formula & space group & theory & result \\
\hline
MgGaAl & P-6m2 & r²SCAN & L* value 93; a* (CIELAB colour) -3; b* 1; C* 4 \\
MgZnHfO4 & Imma & r²SCAN & formation energy per atom -2.9 eV atom⁻¹ \\
Pd8In2Sn & Immm & r²SCAN & σ_abs/V for a small spherical nanoparticle in water at λ = 400–700 nm 21 μm²/μm³; σ_abs/V for a small spherical nanoparticle in water at λ = 700–1350 nm 5.2 μm²/μm³ \\
Hf2CrRh & P4/mmm & r²SCAN & L* value 75; a* (CIELAB colour) 2; b* 2; C* 3 \\